Calculated properties

GGA-PBEsol run on zinc-blende GeC [F-43m], +1% biaxial strain in the (001) plane finished: static dielectric constant = 11.1
GGA-PBE run on antifluorite Li2Se finished: static dielectric constant = 8.3